A Ga atom (bonded to 4 O; 3.31 Å from the defect) at interstitial H (charge +1; as a hydroxyl; nearest metals Zn at 2.3 Å, Zn at 2.3 Å, Zn at 2.6 Å, Zn at 2.6 Å and In at 2.8 Å) in glassy InGaZnO4 was studied in r2SCAN meta-GGA (remark: not checked against measurements; a learned potential made the glass; without the cell's charged background, about 0.2 eV higher per unit of positive charge; with the core hole its sign may differ), where its initial-state Ga 1s core-level binding energy shift relative to the Ga average in the defect-free film equals 0.03 eV and its Ga 1s BE shift (initial state only, same atom, defective minus pristine) equals 0.16 eV.